Cd4SSe3 (No. 160), -2% biaxial strain in the (0001) plane | hybrid DFT (HSE06) | mean atomic volume: 27.4 A^3/atom